DFT results

r²SCAN+D3(BJ)-ATM+SOC predicts that Cl substituting for S (site 6 of 6) in Mo3ReS6Te2 in P1 (1 in 12) (remark: doubtful: it includes the strain energy of another functional's geometry) has an energy of substitution of 0.65 eV. DFT (r2SCAN) gives lithium on the gold site in tetragonal Sc₄AuGa₃ in P4/mmm (1 in 4) an energy of substitution of 1.20 eV. DFT (r2SCAN) gives antimony on the aluminum site in 3C-AlN (1 in 27) an a-axis lattice constant of 4.408 angstrom, an avg. dopant–NN distance (4 neighbors) of 2.192 angstrom and a relative change in mean atomic volume of 2.630 %. DFT (r2SCAN) gives Ti2VCN2 in I4mm a density of states within about 0.4 eV of the Fermi energy of 0.471 states/eV per atom. DFT (r2SCAN) gives monoclinic CdSnGe₂O₆(001) surface in C2/c (7.9 Å film) a calculated VBM–CBM gap of 1.69 eV. DFT (PBEsol) gives monoclinic RhNi₅Cu₆ in P2/m a closest atom–atom distance of 2.440 angstrom. DFT (r2SCAN) predicts that a neutral vacant cobalt site in monoclinic CrCo₄ in C2/m (30-atom cell) (remark: doubtful: the cells may be in different spin or electronic states, so their differences needn't come from the stated change) has a density of states within about 0.4 eV of the Fermi energy of 0.948 states/eV per atom, a degree of spin polarisation around EF of -34.73 %, a net spin magnetization integrated over the cell of 37.3 Bohr magnetons and a largest atomic spin magnetic moment of 2.772 Bohr magnetons. DFT (r2SCAN) predicts that tetragonal CdHg₄Se₄Te(100) surface in I4̄m2 (4.4 Å film) has a surface energy per unit area of 0.17 J m⁻². DFT (r2SCAN) predicts that aluminum on the zinc site (site 2 of 2) in hexagonal La₄Zn₃Si₅ in P6̄m2 (1 in 9) has an a-axis lattice constant of 4.192 angstrom, a cell length c of 17.59 angstrom, an avg. dopant–NN distance (3 neighbors) of 2.450 angstrom and a relative change in mean atomic volume of 0.213 %. hybrid DFT (HSE06) gives monoclinic La₂AsSe in C2/c a density of states within about 0.4 eV of the Fermi energy of 0.335 states/eV per atom. hybrid DFT (HSE06) gives V substituting for Ti in a sheet of TiCl2 (1 in 12) (remark: doubtful) an EA of 4.07 eV. MACE-MPA-0 (machine-learned potential) gives orthorhombic CoZnSn in Ama2 a lowest zone-center optical phonon frequency (negative if imaginary) of 78.52 cm^-1.